Computed values

[DFT-r2SCAN] cubic WMo3 in #225, (1 1 0) surface: work function Φ = 4.6 eV
[DFT-r2SCAN] hexagonal NbCrSi in #189, (20-21) surface: work function Φ = 4.3 eV
[DFT-r2SCAN] Th2S3-type titanium sesquioxide, (0 1 3) surface: work function Φ = 3.2 eV; vs expt.: Ti2O3 (R-3c): work function 3.9 eV (single crystal, (10-12) face, UHV cleaved)
[DFT-r2SCAN] La3CoZn in C2/m, (100) surface, no spin: work function Φ = 2.6 eV
[DFT-r2SCAN] Co9Ge4B2 in I-42m, (110) surface: work function Φ = 4.8 eV
[DFT-r2SCAN] tetragonal yttrium tetraboride in #127, (2 1 1) surface: work function Φ = 4.3 eV; vs expt.: YB4 (phase not stated): work function 3.2 eV (1530 to 1890 K, Richardson value, powder cathode on Ta after conditioning, thermionic emission)
[DFT-r2SCAN] tetragonal Rh3CuAl2 in #123, (1 1 0) surface: work function Φ = 4.8 eV
[DFT-r2SCAN] tetragonal Ti4VGe3 in #140, (1 1 0) surface: work function Φ = 4.5 eV
[r2SCAN+rVV10] tetragonal ZnAl2Si in #123, (2 1 2) surface: work function Φ = 4.2 eV
[DFT-r2SCAN] Y3GaS2 in Immm, (103) surface: work function Φ = 3.2 eV
[DFT-r2SCAN] V2SiC in P63/mmc, (10-10) surface: work function Φ = 4.1 eV
[DFT-r2SCAN] orthorhombic MnFe4 in #69, (0 1 3) surface: work function Φ = 3.8 eV